Calculated properties

Task: estimate the DFT-PBEsol result for ordered Ba2Sb0.5As0.5 (space group P4/mmm).
Answer: basal-plane ρλ 32.55 10⁻¹⁶ Ω m², ρ × λ parallel to the c axis 34.69 10⁻¹⁶ Ω m², Voigt-Reuss-Hill Poisson ratio ν_VRH 0.342, polycrystalline longitudinal elastic wave velocity v_l 2.838 km s⁻¹, S-wave velocity of the polycrystalline material 1.393 km s⁻¹ and θ_D^el 134.8 K

Task: estimate the DFT-PBEsol result for VTa3 (space group P4/mmm).
Answer: basal-plane ρλ 4.107 10⁻¹⁶ Ω m² and ρ × λ parallel to the c axis 4.021 10⁻¹⁶ Ω m²

Q: What does DFT-PBEsol give for IrNi (space group R-3m)?
A: The basal-plane ρλ is 4.409 10⁻¹⁶ Ω m² and the ρ × λ parallel to the c axis is 3.904 10⁻¹⁶ Ω m².

Task: estimate the GAM result for TiZrC (space group P3m1).
Answer: basal-plane ρλ 13.82 10⁻¹⁶ Ω m² and ρ × λ parallel to the c axis 37.54 10⁻¹⁶ Ω m²

Q: What does DFT-PBEsol give for Mo3In (space group P4/mmm) (on the lattice of Ta3In)?
A: The basal-plane ρλ is 13.78 10⁻¹⁶ Ω m² and the ρ × λ parallel to the c axis is 27.07 10⁻¹⁶ Ω m².

Task: estimate the DFT-PBEsol result for InGeTe2 (space group R-3m).
Answer: basal-plane ρλ 15.49 10⁻¹⁶ Ω m² and ρ × λ parallel to the c axis 14.42 10⁻¹⁶ Ω m²

Q: What does DFT-r2SCAN give for Lu2NO (space group R-3m)?
A: The basal-plane ρλ is 11.46 10⁻¹⁶ Ω m² and the ρ × λ parallel to the c axis is 14.63 10⁻¹⁶ Ω m².

Q: What does DFT-PBEsol give for LaTi2Ni (space group P4/mmm)?
A: The basal-plane ρλ is 10.30 10⁻¹⁶ Ω m², the ρ × λ parallel to the c axis is 11.88 10⁻¹⁶ Ω m², the Voigt-Reuss-Hill Poisson ratio ν_VRH is 0.306, the polycrystalline longitudinal elastic wave velocity v_l is 4.417 km s⁻¹, the S-wave velocity of the polycrystalline material is 2.334 km s⁻¹ and the θ_D^el is 296.0 K.

Task: estimate the DFT-r2SCAN result for NbPtZn (space group P-6m2).
Answer: basal-plane ρλ 17.91 10⁻¹⁶ Ω m² and ρ × λ parallel to the c axis 6.838 10⁻¹⁶ Ω m²

Task: estimate the DFT-r2SCAN result for AuLiCu2 (space group P4/mmm).
Answer: basal-plane ρλ 9.761 10⁻¹⁶ Ω m² and ρ × λ parallel to the c axis 8.676 10⁻¹⁶ Ω m²

Q: What does DFT-PBEsol give for CaY3 (space group P-6m2)?
A: The basal-plane ρλ is 22.88 10⁻¹⁶ Ω m² and the ρ × λ parallel to the c axis is 23.47 10⁻¹⁶ Ω m².

Task: estimate the DFT-PBEsol result for HfZrSiP (space group R3m) (using the HfZrAsP cell parameters).
Answer: basal-plane ρλ 17.12 10⁻¹⁶ Ω m² and ρ × λ parallel to the c axis 13.60 10⁻¹⁶ Ω m²